DFT results

pristine surface of amorphous Al2O3, surface O atom (bonded to 2 Al, and to Ti of the adsorbate; 0.2 Å above the adsorbate-free surface's top heavy atom) beside intact adsorbed TiCl4, at a coverage of 0.90/nm²
functional: r2SCAN ΔSCF on r2SCAN+rVV10 geometries
remark: its lab check passed, but had no case like this; one small patch, and a learned potential made the glass; at best metastable, as a reacted form is lower
core-level O 1s binding energy (from the vacuum level of the adsorbate-free surface, calibrated to one measured line): 536.81 eV
core-level O 1s binding-energy shift (relative to the substrate's own line): -0.06 eV
initial-state part of the O 1s shift (relative to the substrate's own line): 0.56 eV
final-state (screening) part of the O 1s shift (relative to the substrate's own line): -0.62 eV

α-cristobalite SiO2(101) with 4.9 Q³ silanols/nm², O atom (in H3O2Si; bonded to O and Si) of the adsorbed product of the step O-SiH3* + H2O2 → O-SiH2(OOH)* + H2 (earlier: SiH3(NiPr2) binds at O-H and loses NiPr2 as HNiPr2), at a coverage of 0.61/nm²
functional: HSE06 ΔSCF on r2SCAN+rVV10 geometries
remark: its lab check passed, but had no case like this; the product may have lower forms; less sure, as electrons probably drifted into a level that the hole pulls down
core-level O 1s binding energy (from the vacuum level of the adsorbate-free surface, calibrated to one measured line): 539.21 eV
core-level O 1s binding-energy shift (relative to the substrate's own line): 1.26 eV

fluorinated wurtzite-phase ZnO(10-10) carrying 11.9 F/nm², surface O atom (bonded to 2 Zn, and to Ti of the adsorbate; 1.6 Å below the adsorbate-free surface's top heavy atom) beside reacted TiCl4 (split into Cl3Ti (on F, O and Zn) and Cl (on Zn)), at a coverage of 0.75/nm²
functional: PBEsol ΔSCF on r2SCAN+rVV10 geometries
remark: its lab check passed, but had no case like this; the surface is metastable, as it has a lower form; other products may be lower
core-level O 1s binding energy (from the vacuum level of the adsorbate-free surface, calibrated to one measured line): 537.80 eV
core-level O 1s binding-energy shift (relative to the substrate's own line): 0.61 eV

bare (-111) surface of monoclinic HfO2, surface O atom (bonded to 2 Hf, and to Si of the adsorbate; 0.1 Å above the adsorbate-free surface's top heavy atom; one of 2 alike) beside the adsorbed product of the step SiCl3* → SiCl2* + Cl* (earlier: Si2Cl6 dissociates at its bond to SiCl3; SiCl3 = trichlorosilyl), at a coverage of 0.76/nm²
functional: HSE06 ΔSCF on r2SCAN+rVV10 geometries
remark: its lab check passed, but had no case like this; the product may have lower forms
core-level O 1s binding energy (from the vacuum level of the adsorbate-free surface, calibrated to one measured line): 536.78 eV
core-level O 1s binding-energy shift (relative to the substrate's own line): 1.30 eV

AlN(0001) with 3/4 ML of F (1 ML = one per top-layer Al atom), O atom (bonded to H and C, and to Al of the surface; donating an H bond to F) of intact adsorbed acetylacetone (enol), at a coverage of 1.00/nm²
functional: PBEsol ΔSCF on r2SCAN+rVV10 geometries
remark: its lab check passed, but had no case like this; the slab has an unscreened polarization field; the slab's own field lowers the top's lines by roughly 0.55 eV against the substrate's; a bond of the surface opens
core-level O 1s binding energy (from the vacuum level of the adsorbate-free surface, calibrated to one measured line): 540.46 eV

Ru(0001) surface with a 1/4 ML p(2×2) oxygen adlayer in hcp hollow sites, surface O atom (bonded to 2 Ru, and to Si of the adsorbate; 0.6 Å above the adsorbate-free surface's top heavy atom) beside reacted SiH2(NEt2)2 (split into C8H20N2Si (on O and Ru) and 2 × H (on Ru)), at a coverage of 0.57/nm²
functional: r2SCAN ΔSCF on r2SCAN+rVV10 geometries
remark: its lab check passed, but had no case like this; other products may be lower
core-level O 1s binding energy (from the Fermi level, calibrated to one measured line): 529.76 eV

bare β-Ga2O3(010), surface O atom (bonded to 2 Ga, and to Ga of the adsorbate; level with the adsorbate-free surface's top heavy atom) beside reacted GaMe3 (split into C2H6Ga (on O) and CH3 (on Ga)), coverage 0.73 per nm²
functional: r2SCAN ΔSCF on r2SCAN+rVV10 geometries
remark: its lab check passed, but had no case like this; the surface is metastable, as it has a lower form; other products may be lower
core-level O 1s binding energy (from the vacuum level of the adsorbate-free surface, calibrated to one measured line): 536.25 eV
core-level O 1s binding-energy shift (relative to the substrate's own line): -0.09 eV
initial-state part of the O 1s shift (relative to the substrate's own line): -0.08 eV
final-state (screening) part of the O 1s shift (relative to the substrate's own line): -0.01 eV

bare Si0.5Ge0.5(100), with buckled dimers (p(2×2)), O atom (bonded to H and O, and to Si of the surface) of intact adsorbed H2O2, coverage 0.82 per nm²
functional: HSE06 ΔSCF on r2SCAN+rVV10 geometries
remark: one random arrangement of the alloy; at best metastable, as a reacted form is lower; less sure, as electrons probably drifted into a level that the hole pulls down
core-level O 1s binding energy (from the vacuum level of the adsorbate-free surface, calibrated to one measured line): 539.64 eV